Simulation summary

When PtBrCl (P2$_1$, No. 4) is calculated with HSE06+D3, the calculated E$_g$^dir is 2.47 eV, the theoretical density is 7.36 g/cm^3 and the formation energy with respect to competing phases is 3 meV/atom.
We ran r2SCANh on In$_3$Hf$_4$Ta$_3$O$_{20}$ (P-1, No. 2) and found that its calculated E$_g$^dir is 4.61 eV, its calculated fundamental gap including spin–orbit effects is 4.60 eV, its theoretical density is 9.30 g/cm^3 and its formation energy with respect to competing phases is 50 meV/atom.
We ran HSE06 hybrid DFT on WTeSe (Pm) and found that its calculated E$_g$^dir is 1.68 eV.
We ran HSE06 hybrid DFT on Sn3(P2S6)S (R3) and found that its calculated E$_g$^dir is 2.03 eV.
We ran HSE06 hybrid DFT on Rb$_3$V$_3$O$_8$ (P-3m1, No. 164) and found that its calculated E$_g$^dir is 2.79 eV.
When (PH$_3$S)(PH$_3$Se) (P1, No. 1) is calculated with r2SCAN+D4, the calculated E$_g$^dir is 2.97 eV.
When Cs4SbBr (P4/mmm) is calculated with r2SCAN+rVV10, the calculated E$_g$^dir is 0.68 eV.
When Cs$_2$SnF$_6$ (P-3m1, No. 164) is calculated with HSE06 hybrid DFT, the calculated E$_g$^dir is 8.12 eV.
We ran r2SCAN meta-GGA on LaLuAl$_2$O$_6$ (Pmc2$_1$, No. 26) and found that its calculated E$_g$^dir is 5.54 eV.
We ran HSE06 hybrid DFT on Li$_2$BO$_2$ (C2/m, No. 12) and found that its calculated E$_g$^dir is 4.07 eV, its theoretical density is 1.89 g/cm^3 and its formation energy with respect to competing phases is 77 meV/atom.
When K$_4$CdP$_2$ (R-3m, No. 166) is calculated with HSE06 hybrid DFT, the calculated E$_g$^dir is 1.56 eV.
When LiLaTiO$_4$ (P4/nmm, No. 129) is calculated with HSE06 hybrid DFT, the calculated E$_g$^dir is 4.17 eV.
We ran HSE06 hybrid DFT on Rb$_2$Al$_2$Sb$_2$O$_7$ (P-3m1, No. 164) and found that its calculated E$_g$^dir is 4.81 eV.
When RbBF$_4$ (I-42m, No. 121) is calculated with HSE06 hybrid DFT, the calculated E$_g$^dir is 9.99 eV.
We ran HSE06 hybrid DFT on BaTaPN$_4$ (I-4, No. 82) and found that its calculated E$_g$^dir is 3.84 eV.
We ran DFT (PBE) on Be5Ge3Si2N10 (P1) and found that its calculated E$_g$^dir is 3.96 eV.
We ran DFT (PBE) on calcite-type LuBO$_3$ and found that its calculated E$_g$^dir is 5.38 eV.
We ran r2SCAN0 on Cs2ZrO3 (Cmcm) and found that its calculated E$_g$^dir is 6.51 eV, its theoretical density is 5.22 g/cm^3 and its formation energy with respect to competing phases is -72 meV/atom. Experiment gives it a density of 5.2 g/cm³ (orthorhombic, theoretical (X-ray) density).
When MgSnO$_3$ (C2/m, No. 12) is calculated with r2SCANh, the calculated E$_g$^dir is 3.39 eV, the theoretical density is 5.23 g/cm^3 and the formation energy with respect to competing phases is 80 meV/atom.
We ran HSEsol on K$_2$NaBiCl$_6$ (Fm-3m, No. 225) and found that its calculated E$_g$^dir is 4.82 eV, its theoretical density is 2.85 g/cm^3 and its formation energy with respect to competing phases is 65 meV/atom.
We ran r2SCAN+U+rVV10 on Ca$_7$Fe$_2$O$_{10}$ (R-3m, No. 166) and found that its calculated E$_g$^dir is 2.05 eV.
We ran HSE06 hybrid DFT on Rb2BeMnF6 (Fm-3m) and found that its calculated E$_g$^dir is 6.72 eV.
We ran HSE06 hybrid DFT on YTeI (Pmmn, No. 59) and found that its calculated E$_g$^dir is 2.13 eV.
We ran HSE06 hybrid DFT on SrMgSe2 (R-3m) and found that its calculated E$_g$^dir is 3.20 eV.
We ran HSE06 hybrid DFT on NaBH4 (R3) and found that its calculated E$_g$^dir is 7.87 eV.
When GaTeBr (Pnnm) is calculated with DFT (PBE), the calculated E$_g$^dir is 2.01 eV.
When Cs3Tl2Cl5 (P-1) is calculated with HSE06 hybrid DFT, the calculated E$_g$^dir is 5.12 eV.
When LuMgV2O6 (P1) is calculated with HSE06 hybrid DFT, the calculated E$_g$^dir is 2.11 eV and the theoretical density is 6.21 g/cm^3.
We ran HSE06 hybrid DFT on cotunnite SrF$_2$ and found that its calculated E$_g$^dir is 9.31 eV, its theoretical density is 4.65 g/cm^3 and its formation energy with respect to competing phases is 47 meV/atom. In the lab, SrF2 (Fm-3m) shows a density of 4.24 g/cm³ (theoretical full density).
When K4Ca2As2Te (I4/mmm) is calculated with HSE06 hybrid DFT, the calculated E$_g$^dir is 2.27 eV.
We ran HSE06 hybrid DFT on cubic CsSnI$_3$ (Pm-3m, No. 221) and found that its calculated E$_g$^dir is 0.49 eV.
When CrNbF$_6$ (P-1, No. 2) is calculated with r2SCAN+U, the calculated E$_g$^dir is 0.82 eV.